Computed values

monoclinic Mn2VS4 (C2/m), (001) face, 10.4 Å thin film
functional: PBEsol
surface energy σ: 1.5 J/m^2

trigonal K2Pb2AsSb (P3m1), (11-20) face, 6.6 Å thin film
functional: HISS
remark: doubtful: it includes the strain energy of another functional's geometry
surface energy σ: 0.3 J/m^2